First-principles data

According to r2SCAN meta-GGA, BaCuGe (barium copper germanide) [Pnma, no. 62] has a ΔE_f of -0.42 eV per atom. At the HSE06 hybrid DFT level, aktashite (Cu6Hg3As4S12) shows a ΔE_f of -0.26 eV per atom. According to r2SCAN+rVV10, LaTa3W2MoS12 [P3] has a ΔE_f of -1.26 eV per atom. According to r2SCAN meta-GGA, Zr4Co2C (zirconium cobalt carbide) [Fd-3m, no. 227] has a ΔE_f of -0.38 eV per atom. According to r2SCAN+U, Ni16MnSi7O32 [P-42m] has a ΔE_f of -1.96 eV per atom. At the r2SCAN+rVV10 level, Zn3OF4 [Cmcm, no. 63] shows a ΔE_f of -2.32 eV per atom. According to r2SCANh, Si37C35 [P3m1, no. 156] has a ΔE_f of -0.25 eV per atom. According to r2SCAN+rVV10, PbSb2(AsPO7)2(PO4)2 [R-3, no. 148] has a ΔE_f of -1.75 eV per atom. At the r2SCAN meta-GGA level, Ti3TaC4 (titanium tantalum carbide) [Pm-3m, no. 221] shows a ΔE_f of -0.96 eV per atom. According to r2SCAN meta-GGA, K2Sc3InSe6 (potassium scandium indium selenide) [C2/m, no. 12] has a ΔE_f of -1.71 eV per atom. At the r2SCAN meta-GGA level, Hf10Ge4Si8SbTe [Pmmn, no. 59] shows a ΔE_f of -0.72 eV per atom. At the r2SCAN+rVV10 level, ordered Cd0.25Zn0.75Te [P-43m, no. 215] shows a ΔE_f of -0.52 eV per atom. At the r2SCAN meta-GGA level, LiPt8Cu15 [Fmmm] shows a ΔE_f of -0.19 eV per atom. At the r2SCAN+rVV10 level, ullmannite-type IrSbSe shows a ΔE_f of -0.55 eV per atom. At the r2SCAN meta-GGA level, Y7As3Se6 [P-31m, no. 162] shows a ΔE_f of -2.05 eV per atom. According to r2SCAN meta-GGA, TiMo3C3 (titanium molybdenum carbide) [Pm-3m, no. 221] has a ΔE_f of -0.31 eV per atom. At the DFT (PBEsol) level, LiCu3 [P63/mmc] shows a ΔE_f of -0.01 eV per atom. At the HSE06+D3 level, ScGaTeS2 [P-3m1, no. 164] shows a ΔE_f of -1.30 eV per atom. According to DFT (PBEsol), CsPt50 [I4/m] has a ΔE_f of 0.09 eV per atom. According to r2SCAN+rVV10, BiAs [R3] (no spin) has a ΔE_f of 0.04 eV per atom. At the r2SCAN meta-GGA level, NbW3C4 (niobium tungsten carbide) [P6_3/mmc, no. 194] shows a ΔE_f of -0.20 eV per atom. At the r2SCAN+rVV10 level, Sr2PdC6H3 [P-3c1, no. 165] shows a ΔE_f of -0.15 eV per atom. At the r2SCAN meta-GGA level, Sr2LaCu2O7 [I4/mmm] shows a ΔE_f of -2.13 eV per atom. According to HSE06 hybrid DFT, CuZn2AlSe4 [I-42m] has a ΔE_f of -0.84 eV per atom. At the r2SCAN+rVV10 level, 2H-AlP shows a ΔE_f of -0.72 eV per atom. Experimentally, AlP (F-43m) has a formation enthalpy of -39.8 kcal/mol (298 K). According to r2SCAN meta-GGA, Hf5Pb2C4 (hafnium lead carbide) [P-3m1, no. 164] has a ΔE_f of -0.82 eV per atom. According to r2SCAN meta-GGA, V4CoNi3Cu4 [P-1] has a ΔE_f of -0.07 eV per atom. At the HSE06 hybrid DFT level, CuGa3P2S2 [Pmc2_1, no. 26] shows a ΔE_f of -0.61 eV per atom. At the r2SCAN+rVV10 level, ordered RuAs0.5P0.5 [P2_1/m, no. 11] shows a ΔE_f of -0.47 eV per atom. At the r2SCAN+rVV10 level, Lu14ZrTe18 (lutetium zirconium telluride) [P-1, no. 2] shows a ΔE_f of -1.42 eV per atom. At the r2SCAN meta-GGA level, B4As3P [I-42m, no. 121] shows a ΔE_f of -0.19 eV per atom. According to r2SCAN meta-GGA, Mg2ZnO3 (magnesium zinc oxide) [C2/m, no. 12] has a ΔE_f of -2.51 eV per atom.